Calculated properties

According to DFT (r2SCAN), the lanthanum zinc telluride La₅Zn₂Te in I4/mcm has a La–Zn nearest-neighbor distance of 3.11 Å and a La–Te nearest-neighbor distance of 3.23 Å. According to DFT (r2SCAN), the lanthanum silver oxide La₂Ag₂O₅ in C2/m has an Ag–O nearest-neighbor distance of 2.07 Å and a La–O nearest-neighbor distance of 2.39 Å. According to DFT (r2SCAN), the Ba-Rh-Pd-Au compound Ba₆RhPdAu in P-31c has a Ba–Rh nearest-neighbor distance of 3.07 Å, a Ba–Pd nearest-neighbor distance of 3.17 Å and a Ba–Au nearest-neighbor distance of 3.36 Å. According to DFT (r2SCAN), Cs3Ag2CuF9 in P-3m1 has a Cu–F nearest-neighbor distance of 1.95 Å, an Ag–F nearest-neighbor distance of 2.23 Å and a Cs–F nearest-neighbor distance of 3.05 Å. According to DFT (r2SCAN), the Gd-Cu-Al compound GdCuAl₂ in Cmmm has a Cu–Al nearest-neighbor distance of 2.39 Å and a Gd–Cu nearest-neighbor distance of 3.17 Å. According to DFT (r2SCAN), the praseodymium iron antimonide Pr₆Fe₁₃Sb in I4/mcm has a NN Fe–Fe separation of 2.44 Å, a Pr–Fe nearest-neighbor distance of 3.07 Å and a Pr–Sb nearest-neighbor distance of 3.40 Å. At the r2SCAN+rVV10 level, C₁₄H₉Cl₂N in P-1 shows a C–H nearest-neighbor distance of 1.08 Å, a C–N nearest-neighbor distance of 1.30 Å, a NN C–C separation of 1.36 Å and a C–Cl nearest-neighbor distance of 1.75 Å. According to DFT (r2SCAN), BaRhIrZn in R3m has a Rh–Ir nearest-neighbor distance of 2.55 Å, an Ir–Zn nearest-neighbor distance of 2.58 Å and a Ba–Rh nearest-neighbor distance of 3.07 Å. According to DFT (r2SCAN), the Co-Rh-Pt compound Co₂Rh₂Pt in C2/m has a NN Co–Co separation of 2.54 Å, a Co–Rh nearest-neighbor distance of 2.58 Å and a Co–Pt nearest-neighbor distance of 2.65 Å. At the r2SCAN+rVV10 level, C₁₈H₃₄MgN₄O₁₄ in P-1 shows a H–O nearest-neighbor distance of 0.98 Å, a N–H nearest-neighbor distance of 1.02 Å, a H–C nearest-neighbor distance of 1.08 Å, a C–O nearest-neighbor distance of 1.26 Å, a N–C nearest-neighbor distance of 1.33 Å and a NN C–C separation of 1.36 Å. According to DFT (r2SCAN), the Sr-Zn-Al compound Sr₃Zn₂Al₃ in Cmcm has a Zn–Al nearest-neighbor distance of 2.58 Å, a Sr–Zn nearest-neighbor distance of 3.27 Å and a Sr–Al nearest-neighbor distance of 3.28 Å. At the DFT (r2SCAN) level, the Ni-Rh-Pt compound NiRhPt₂ in P4/mmm shows a Ni–Pt nearest-neighbor distance of 2.62 Å and a NN Rh–Rh separation of 2.72 Å.